Computed values

PET-OMat-S (machine-learned potential) predicts that Co<sub>3</sub>Fe<sub>5</sub>NiPt (110) in P4mm (film thickness 5.8 Å) has a surface energy σ of 2.2 J/m2.
PBEsol gives a neutral hafnium vacancy defect in magnesium hafnate in R-3 (40 atoms per supercell, pure elements as reference) an energy of formation of 15.9 eV.